At the SCAN level, Cs2AgGaCl6 [P-3m1] (+0.8% uniaxial strain along [0001]) shows an electron effective mass of 0.78 m_0.